SCAN predicts that NbSiC2 (Ima2, orthorhombic) (remark: doubtful: it includes the strain energy of another functional's geometry) has a total energy with respect to the R3m-ordered phase of 47.76 meV/atom. DFT-PBE predicts that GaB3SbAs3 (Ima2, orthorhombic) (remark: doubtful: it includes the strain energy of another functional's geometry) has a total energy with respect to the R3m-ordered phase of 9.447 meV/atom. DFT-r2SCAN predicts that Sc4In3N7 (R-3m, rhombohedral) (R-3m-type order, 43% pairs of dissimilar atoms) (remark: doubtful: it includes the strain energy of another functional's geometry) has a total energy with respect to the R3m-ordered phase of 8.964 meV/atom. optB88-vdW gives Y3Sc4N7 (R-3m, rhombohedral) (R-3m-type order, 43% pairs of dissimilar atoms) (remark: doubtful: it includes the strain energy of another functional's geometry) a total energy with respect to the R3m-ordered phase of -1.238 meV/atom.